Measurements on unstrained PbTe (rocksalt, Fm-3m) find a smallest direct gap of 0.32 eV (300 K). When rock-salt PbTe in Fm-3m (+2.4% biaxial strain in the (111) plane) is calculated with GW (G0W0@PBE), the theoretical smallest direct gap is 0.865 eV.
We ran mBJ on orthorhombic Zr2HfGeO8 in Pmm2 and found that its electron effective mass is 0.49 electron masses.
When monoclinic Al8P3As5 in Pm (ε_[001] = -2.4%, uniaxial) is calculated with PET-OMat-S (machine-learned potential), the energy relative to the unstrained cell is 5.189 meV/atom and the uniaxial stress, positive in tension is -3.070 GPa.
As measured, unstrained GaAs (sphalerite, F-43m) has a band gap of 1.43 eV (at Γ). When cubic gallium(III) arsenide (GaAs) in Fm-3m (in the InAs lattice) is calculated with PW91, the theoretical band gap is 0.00 eV.
When CuAu-ordered AlInAs2 in P-4m2 (+1.6% uniaxial strain along [110], other dimensions held) is calculated with HSE, the theoretical smallest direct gap is 1.256 eV.
We ran r2SCAN+rVV10 on Ru6GeSi in P4/mmm and found that its density of states within about 0.2 eV of the Fermi level is 1.123 states/eV per atom, its spin polarisation near the Fermi level is -14.40 % and its largest spin moment on one atom is 1.030 μB.
We ran MACE-MPA-0 (machine-learned potential) on La3YN in Pm-3m and found that its formation energy is -0.52 eV per atom.
When a 2D sheet of hafnium nitride bromide (HfNBr) (biaxial in-plane strain ε = +3%) is calculated with PBE0@PBE, the theoretical band gap is 3.69 eV.
In experiments on NbS2 (phase not stated), the formation enthalpy is -356 kJ/mol (298.15 K). We ran GGA-PBEsol on NbS2 in P42/mnm and found that its formation energy is -0.95 eV per atom.
When rhombohedral Al3In2P2As3 in R3m is calculated with r2SCAN+D4, the formation energy is -0.51 eV per atom.
We ran GGA-PBE on trigonal Al3ScN4 in P3m1 (in the GaAl3N4 lattice) and found that its mean distance to the nearest neighbour is 1.893 Å and its mean distance from the Sc site to its 4 nearest neighbours is 2.016 Å.
We ran HSE on trigonal SnCdCu2O4 in P-3m1 (biaxial ε_∥ = +1.5%, (0001) plane) and found that its largest spin moment on one atom is 0.218 μB.